HSE gives tetragonal Na2InGaS4 (I-42m) a wavenumber of the lowest-lying optical phonon at the Brillouin zone centre (negative if imaginary) of 78.99 1/cm.

r²SCAN predicts that CaMg2Cd2 (I4/mmm) has a wavenumber of the lowest-lying optical phonon at the Brillouin zone centre (negative if imaginary) of 72.61 1/cm.

GGA-PBEsol predicts that trigonal RuCu4Al3 (P3m1) has a wavenumber of the lowest-lying optical phonon at the Brillouin zone centre (negative if imaginary) of 47.37 1/cm, a phonon-limited in-plane resistivity ρab at 300 K of 33.14 uOhm cm, a phonon contribution to the c-axis resistivity at 300 K of 31.09 uOhm cm, an electron-phonon coupling constant λ of 0.723 and a mean free path of electrons at 300 K of 5.518 nm.

MACE-MPA-0 (machine-learned potential) gives HfNbBN (R3m) a wavenumber of the lowest-lying optical phonon at the Brillouin zone centre (negative if imaginary) of 117.0 1/cm.

r²SCAN predicts that PdF4 (Fdd2) (+2.4% biaxial strain in the (001) plane) has a wavenumber of the lowest-lying optical phonon at the Brillouin zone centre (negative if imaginary) of 54.23 1/cm.

PET-OMAD-S (machine-learned potential) predicts that cubic SrYAl4 (F-43m) ((110) biaxial strain, ε = -0.5%) has a wavenumber of the lowest-lying optical phonon at the Brillouin zone centre (negative if imaginary) of 131.1 1/cm.

MACE-MPA-0 (machine-learned potential) predicts that MgS (P63mc) has a wavenumber of the lowest-lying optical phonon at the Brillouin zone centre (negative if imaginary) of 35.09 1/cm.

r²SCAN gives orthorhombic Ag2TiSe3 (Imm2) a wavenumber of the lowest-lying optical phonon at the Brillouin zone centre (negative if imaginary) of 30.83 1/cm.

LDA gives PbO (Pnma) a wavenumber of the lowest-lying optical phonon at the Brillouin zone centre (negative if imaginary) of 17.92 1/cm.

GGA-PBEsol gives tetragonal KRb2BP2 (I4/mmm) a wavenumber of the lowest-lying optical phonon at the Brillouin zone centre (negative if imaginary) of -50.63 1/cm.

vdW-DF-cx gives tetragonal Sc2PdAg (P4/mmm) a wavenumber of the lowest-lying optical phonon at the Brillouin zone centre (negative if imaginary) of 91.65 1/cm.

PET-OMat-S (machine-learned potential) predicts that SrAg2S2 (I41/amd) has a wavenumber of the lowest-lying optical phonon at the Brillouin zone centre (negative if imaginary) of 23.92 1/cm.

GGA-PBEsol predicts that tetragonal Ba2MgAl7 (P-4m2) has a wavenumber of the lowest-lying optical phonon at the Brillouin zone centre (negative if imaginary) of 67.85 1/cm, a phonon-limited in-plane resistivity ρab at 300 K of 18.71 uOhm cm, a phonon contribution to the c-axis resistivity at 300 K of 85.89 uOhm cm, an electron-phonon coupling constant λ of 0.258 and a mean free path of electrons at 300 K of 12.69 nm.

SOGGA predicts that tetragonal CaCuO2 (P4/mmm) has a wavenumber of the lowest-lying optical phonon at the Brillouin zone centre (negative if imaginary) of 127.8 1/cm.

GGA-PBEsol gives hexagonal Zr4ZnSnC2 (P-6m2) a wavenumber of the lowest-lying optical phonon at the Brillouin zone centre (negative if imaginary) of 55.70 1/cm, a phonon-limited in-plane resistivity ρab at 300 K of 38.84 uOhm cm and a mean free path of electrons at 300 K of 4.795 nm.

r²SCAN predicts that orthorhombic Au2B (Pnnm) (in the unit cell of Pt2B) has a wavenumber of the lowest-lying optical phonon at the Brillouin zone centre (negative if imaginary) of -39.17 1/cm.